Computed values

- Cs2TlGaF6 (Fm-3m): DFT-HSE06 calculated minimum direct band gap 6.63 eV
- AlSnSbO6 (P312): DFT-HSE06 calculated minimum direct band gap 3.66 eV, density 6.33 g/cc
- alpha-NaOH (Cmcm): PBE0 calculated minimum direct band gap 5.36 eV, density 2.01 g/cc; vs expt.: density = 2.03 g/cm³
- Bi3Te2Cl5 (P3): r2SCAN+rVV10 calculated minimum direct band gap 2.35 eV